DFT results

* Al7As4Sb3 [R3], +2.4% uniaxial strain along [0001]: MACE-MPA-0 (machine-learned potential) elastic strain energy 4.513 meV per atom, uniaxial stress (+ tensile, − compressive) 2.309 GPa
* Mg2AlSbN4 [Pmn21], +1.5% uniaxial strain along [001]: PET-OMat-S+D3(BJ) (machine-learned potential) elastic strain energy 1.749 meV per atom, uniaxial stress (+ tensile, − compressive) 3.086 GPa
* FeRh2Al3 [P4/mmm], +1.8% shear strain between [100] and [001]: PET-OMat-S (machine-learned potential) elastic strain energy 1.507 meV per atom, tangential stress 2.079 GPa
* Zn4Hg3Se3Te4 [R3m], +2% biaxial strain in the (0001) plane: SG4 elastic strain energy 5.305 meV per atom, mean in-plane stress σ∥ (positive = tensile) 1.524 GPa
* NpSi2 [C2/c], +4.5% biaxial strain in the (001) plane, other dimensions held: MACE-MPA-0 (machine-learned potential) elastic strain energy 46.10 meV per atom, mean in-plane stress σ∥ (positive = tensile) 8.034 GPa
* L12 CrPd3 [Pm-3m], +0.8% biaxial strain in the (001) plane: MACE-MPA-0 (machine-learned potential) elastic strain energy 1.153 meV per atom, mean in-plane stress σ∥ (positive = tensile) 1.496 GPa
* Mn13Fe3 [Amm2], +2.4% biaxial strain in the (100) plane: SevenNet-0 (machine-learned potential) elastic strain energy 4.579 meV per atom, mean in-plane stress σ∥ (positive = tensile) 2.722 GPa
* Sc2TaC2 [C2/c], -1% biaxial strain in the (001) plane: PET-MAD-S 1.6 (machine-learned potential) elastic strain energy 2.647 meV per atom, mean in-plane stress σ∥ (positive = tensile) -2.905 GPa
* LaCoGe [P4/nmm], -1.5% biaxial strain in the (001) plane: PBEsol (remark: doubtful) elastic strain energy 4.258 meV per atom
* Ti2P2O9 [P21/c], +0.8% uniaxial strain along [010]: r2SCAN elastic strain energy 0.199 meV per atom, uniaxial stress (+ tensile, − compressive) 0.557 GPa
* La2Pd4GaAl3 [P-4m2], -2.4% uniaxial strain along [001]: PBEsol (remark: doubtful) elastic strain energy 1.325 meV per atom
* AgPtB [P-3m1], -3% uniaxial strain along [11-20], other dimensions held: PET-OMAD-S (machine-learned potential) elastic strain energy 7.451 meV per atom, uniaxial stress (+ tensile, − compressive) -6.391 GPa